DFT results

Crystal, Symmetry, Method, Volume [Å³ per atom]
trigonal In6PAs5, "P3m1, trigonal", DFT (r2SCAN), 28.0
tetragonal La2CuZnN, "P4/mmm, tetragonal", DFT-PBEsol, 20.0
rhombohedral KLi6AsO6, "R-3m, rhombohedral", r²SCAN+rVV10, 9.2
tetragonal NiAuSn, "I4/mmm, tetragonal", MACE-MPA-0 (machine-learned potential), 17.8